According to DFT (r2SCAN), tetragonal SrRh4BiAs2 in P4/mmm has a net moment of 0.00 μB per atom.
At the hybrid DFT (HSE06) level, orthorhombic LaTiO2N in I212121 shows a net moment of 0.00 μB per atom.